Calculated properties

Compound & Case & Functional & Remark & Result \\
\hline
amorphous HfO2 surface bearing 6.7 OH groups per nm² & reaction [C4H9S]* + GaMe3 → Me* + [C4H9S]GaMe2 (GaMe3 = trimethylgallium) at a full inhibitor layer of butanethiol (bound by BuSH + OH* → C4H9S* + H2O; 3.3 per nm²), less one molecule per cell,, 1.19 nm² surface unit cell, gas-phase pressure of 10 Pa & transition-state theory on optB88-vdW//r²SCAN+rVV10 & not checked against measurements; no saddle was found; one patch of a glass that a learned potential made; the products lie above the transition state; with estimated vibrations & log10 of the net turnover frequency in s⁻¹ at 150 °C, neglecting competing reactions -16.0; log10 of the net turnover frequency in s⁻¹ at 250 °C, neglecting competing reactions -11.8; log10 of the net turnover frequency in s⁻¹ at 350 °C, neglecting competing reactions -9.0 \\
O-precovered W(110) (θ = 0.5 ML, threefold hollows, 2×1 structure) & reaction MoO2Cl2 → MoO2Cl* + Cl* at a full inhibitor layer of aniline (bound by aniline → C6H6N* + ½ H2; 3.5 per nm²), 1.70 nm² surface unit cell, gas-phase pressure of 10 Pa & transition-state theory on rev-vdW-DF2//r²SCAN+rVV10 & not checked against measurements; from a constrained structure, not a true saddle; the product can fall back, so it assumes a further step that takes 1 s; the top may be a constrained point on the way into the layer; with estimated vibrations & log10 of the net turnover frequency in s⁻¹ at 250 °C, neglecting competing reactions -19.0; log10 of the net turnover frequency in s⁻¹ at 400 °C, neglecting competing reactions -17.9; log10 of the net turnover frequency in s⁻¹ at 550 °C, neglecting competing reactions -17.2 \\
β-Si3N4(0001) with 6.0 Cl and 6.0 NH per nm² & reaction MoF6 → MoF5(Cl)* + F* (in which the surface's Si-Cl bond parts, with what it took from the surface in brackets), 1.50 nm² cell, gas at 10 Pa & transition-state theory on optB88-vdW//r²SCAN+rVV10 & r2SCAN+rVV10 missed its lab check on sticking probabilities; a product has no bond to the surface, and might desorb & log10 of the net turnover frequency in s⁻¹ at 150 °C, neglecting competing reactions -18.2; log10 of the net turnover frequency in s⁻¹ at 250 °C, neglecting competing reactions -14.8; log10 of the net turnover frequency in s⁻¹ at 350 °C, neglecting competing reactions -12.5; log10 of the net turnover frequency in s⁻¹ at 450 °C, neglecting competing reactions -10.8 \\
wurtzite CoO(0001) with 5.7 bridging OH per nm² (a model of native cobalt oxide) & reaction O-H* + MoO2Cl2 → O-MoO2Cl* + HCl at a full inhibitor layer of aniline (bound by aniline + OH* → C6H6N* + H2O; 3.6 per nm²), 1.40 nm² surface unit cell, gas-phase pressure of 10 Pa & transition-state theory on HSE06-D3(BJ)//r²SCAN+rVV10 & not checked against measurements; with estimated vibrations & log10 of the net turnover frequency in s⁻¹ at 250 °C, neglecting competing reactions 4.2; log10 of the net turnover frequency in s⁻¹ at 400 °C, neglecting competing reactions 4.2; log10 of the net turnover frequency in s⁻¹ at 550 °C, neglecting competing reactions 4.1 \\
TiN(111), with a full layer of O in the places of the next N, and H on one O in three & reaction O-H* + Mo(C6H6)2 → O-Mo(C6H6)(C6H6·H)*, 0.93 nm² cell, gas at 10 Pa & transition-state theory on optB88-vdW//r²SCAN+rVV10 & r2SCAN+rVV10 missed its lab check on sticking probabilities; a lower path may exist; a structure isn't fully relaxed; the path was followed in a higher electronic state; the product can fall back, so it assumes a further step that takes 1 s; with estimated vibrations & log10 of the net turnover frequency in s⁻¹ at 150 °C, neglecting competing reactions -12.2; log10 of the net turnover frequency in s⁻¹ at 250 °C, neglecting competing reactions -12.1; log10 of the net turnover frequency in s⁻¹ at 350 °C, neglecting competing reactions -12.1; log10 of the net turnover frequency in s⁻¹ at 450 °C, neglecting competing reactions -12.1 \\
amorphous SiO2 with 4.1 OH per nm² & reaction O-[C3H9Si]* + Al(iBu)3 → O-Al(iBu)2* + [C3H9Si]iBu (Al(iBu)3 = triisobutylaluminium) at a full inhibitor layer of (dimethylamino)trimethylsilane (bound by SiMe3(NMe2) + H* → SiC3H9* + C2H7N; 2.8 per nm²), 1.45 nm² cell, gas at 10 Pa & transition-state theory on r²SCAN+rVV10 & not checked against measurements; from a constrained structure, not a true saddle; one patch of a glass that a learned potential made; the slab has a lower form; with estimated vibrations & log10 of the net turnover frequency in s⁻¹ at 150 °C, neglecting competing reactions -22.6; log10 of the net turnover frequency in s⁻¹ at 250 °C, neglecting competing reactions -19.0; log10 of the net turnover frequency in s⁻¹ at 350 °C, neglecting competing reactions -16.5 \\
Si0.5Ge0.5(100)-(2×1):H (1 H per dimer atom) & reaction Ge-H* + MoCl5 → Ge-MoCl4* + HCl, 1.22 nm² surface unit cell, gas-phase pressure of 10 Pa & transition-state theory on r²SCAN+rVV10 & this method missed its lab check on sticking probabilities; one random arrangement of the alloy & log10 of the net turnover frequency in s⁻¹ at 150 °C, neglecting competing reactions 2.5; log10 of the net turnover frequency in s⁻¹ at 250 °C, neglecting competing reactions 2.0; log10 of the net turnover frequency in s⁻¹ at 350 °C, neglecting competing reactions 1.7; log10 of the net turnover frequency in s⁻¹ at 450 °C, neglecting competing reactions 1.4 \\
Mo native oxide, modeled as a-MoO3 with 4.1 OH/nm² & reaction O-H* + MoCl5 → O-MoCl4* + HCl at a full inhibitor layer of acetic acid (bound by AcOH + OH* → C2H3O2* + H2O; 4.1 per nm²), less one molecule per cell,, 1.46 nm² surface unit cell, gas-phase pressure of 10 Pa & transition-state theory on HSE06-D3(BJ)//r²SCAN+rVV10 & not checked against measurements; a structure isn't fully relaxed; from a constrained structure, not a true saddle; one patch of a glass that a learned potential made; the products lie above the transition state; the reference layer relaxed to a lower form; with estimated vibrations & log10 of the net turnover frequency in s⁻¹ at 250 °C, neglecting competing reactions 3.6; log10 of the net turnover frequency in s⁻¹ at 400 °C, neglecting competing reactions 2.9; log10 of the net turnover frequency in s⁻¹ at 550 °C, neglecting competing reactions 2.3 \\